Within TPSSh, Se substituting for O (SeO) (10-fold site) in rhombohedral strontium uranate (1/16 substitution) is found to have a computed widest gap near the Fermi level of 2.508 eV and a computed gap between filled and empty levels of 2.508 eV. InGaAs2 [Cmmm, No. 65] was studied in HSE06, where its bulk modulus equals 59 GPa. Ca3Mg4Sc [P4/mmm, No. 123] was studied in r2SCAN+D3(BJ), where its energy of formation equals -0.06 eV/atom. TaPt2(001) [I4/mmm, No. 139] (8.4 Å thick layer) was studied in HSE06, where its work function equals 5.48 eV. Within PBEsol, the (0001) surface of Mg3YSc3 [P63/m] (5.2 Å film) is found to have a surface energy of 1.06 J/m2. Neutral interstitial Ag (Ag(i)) in AgCu2BiF8 [I422, No. 97] (24-atom cell, μi = μi(pure element)) was studied in SevenNet-0 (machine-learned potential), where its defect formation energy equals 0.88 eV. K5PtAuO2 [P4/mmm] was studied in MACE-MPA-0 (machine-learned potential), where its elastic constant C44 equals 7.54 GPa and its Poisson's ratio (Hill average) equals 0.270. Cl substituting for O (ClO) in Zr5Pb3O [P63/mcm, No. 193] (1/4 substitution) was studied in PBEsol, where its density of states within about 0.4 eV of the Fermi level equals 0.553 states/eV per atom. Within r2SCAN, Ti substituting for In in AgCd2InS4 [I-42m] (1 in 5) is found to have a lattice constant a of 5.865 Å, a lattice constant c of 11.54 Å, a mean distance from the doped site to its 4 nearest neighbours of 2.364 Å and a change in volume per atom of -0.772 %. Ta3Nb5 [P4/mmm] was studied in PBEsol (remark: without LO-TO splitting), where its top optical phonon equals 214 cm-1. Within PBEsol, a neutral O interstitial defect (O(i)) in Ta3Mo2 [P4/mmm, No. 123] (supercell of 40 atoms, under tantalum-rich conditions) is found to have a defect formation energy of -2.90 eV. Within LDA, Al5P3As2(100) [C2, No. 5] (17.6 Å thick layer) is found to have an electron affinity of 4.83 eV. Within AM05, a neutral Cu interstitial in La3CoGaS7 [P63] (24-atom cell, from the pure elements) (remark: doubtful: it includes the strain energy of another functional's geometry) is found to have a defect formation energy of 0.41 eV. Within PBEsol, LaO2(010) [Amm2, No. 38] (7.4 Å thick layer) is found to have an ionization energy of 3.89 eV. Within LDA, a neutral Mo-on-W antisite (MoW) in WMoGeSi3 [P4mm, No. 99] (24-atom cell, μi = μi(pure element)) (remark: doubtful: it includes the strain energy of another functional's geometry) is found to have a defect formation energy of -0.48 eV. The (010) surface of Sr2HfTe4 [Pbam] (19.7 Å film) was studied in HSE06, where its ionization energy equals 4.74 eV. V2CoNi2Si4(11-20) [P3m1, No. 156] (7.5 Å thick layer) was studied in r2SCAN+rVV10, where its work function equals 4.49 eV. Within PBEsol, CrCo3(0001) [P63/mmc, No. 194] (3.9 Å thick layer) (remark: doubtful) is found to have a net moment of 0.46 μB/atom. In2PAs(100) [Pca21, No. 29] (7.3 Å thick layer) was studied in r2SCAN, where its electron affinity equals 3.86 eV. Cd substituting for Ga (Cd(Ga)) in VRh3Ga2 [P4/mmm, No. 123] (1/8 substitution) was studied in r2SCAN, where its lattice constant a equals 2.867 Å, its lattice constant c equals 10.02 Å, its mean distance from the doped site to its 12 nearest neighbours equals 2.753 Å and its change in volume per atom equals 1.784 %. Pb4SnSe4Te(010) [Cm, No. 8] (4.3 Å thick layer) was studied in r2SCAN, where its surface energy equals 0.21 J/m2. Within r2SCAN, Si substituting for Sb in BaCdSbF [P4/nmm] (12.5% Si) (remark: doubtful) is found to have a net spin moment of the cell of 0.333 μB and a largest spin moment on one atom of 0.033 μB. Within BEEF-vdW, Al substituting for Ga in Mg14InGa [P4/mmm] (1 in 4) (remark: doubtful: it includes the strain energy of another functional's geometry) is found to have a substitution energy of 0.31 eV. Within LDA, the (001) facet of strontium selenate (SrSeO4) [I41/a, No. 88] (9.1 Å thick layer) is found to have an electron affinity of 3.70 eV.